DFT results

ZrLaSb (space group I4/mmm, no. 139) | r2SCAN+rVV10 | magnitude of the Zr quadrupole coupling constant: 4.47 MHz | highest NQR transition frequency for Zr: 1.20 MHz | Sb-site Vzz: 2.47 ×10²¹ V/m² | ηQ(Sb): 0.00 | magnitude of the Sb quadrupole coupling constant: 32.5 MHz | highest NQR transition frequency for Sb: 9.75 MHz
In3CuCa3Si2 (space group P-62m, no. 189) | r2SCAN | color coordinate L*: 82 | CIELAB a* (+ red, − green): -3 | CIE 1976 b* coordinate: 5 | CIELAB chroma: 6
VGe2 (space group Fddd) | r2SCAN | saturation magnetization: 0.20 T | spin polarization at the Fermi level: 43 %
Yb4MgPd (space group F-43m) | r2SCAN (remark: metallic, and in good metals electrons carry most of the heat) | ratio of bulk to shear moduli (K/G): 2.19 | longitudinal sound velocity vL: 2.68 km s⁻¹ | transverse wave speed cT: 1.43 km s⁻¹ | vm: 1.59 km s⁻¹ | Debye temperature θD: 155 K | κph,min: 0.33 W m⁻¹ K⁻¹
ZnNb2C (space group P63/mmc, no. 194) | r2SCAN | formation energy per atom: -0.43 eV atom⁻¹
Al9Ir2Y (space group I41/amd, no. 141) | r2SCAN | volume-normalised absorption cross-section of a small spherical particle in water over 400–700 nm: 12 μm²/μm³ | volume-normalised absorption cross-section of a small spherical particle in water over 700–1350 nm: 4.5 μm²/μm³
Sn2In3AuS8 (space group R3m, no. 160) | r2SCAN | (ρλ)_max (worst transport axis): 915 ×10⁻¹⁶ Ω m²
SnPbH2Cl8 (space group C2/m, no. 12) | r2SCAN+rVV10 | electron effective mass along the b axis: 1.7 m₀ | electron effective mass along a direction 18° from [001]: 8.4 m₀ | electron effective mass m* along a direction tilted 18° from the reciprocal axis a*: 31 m₀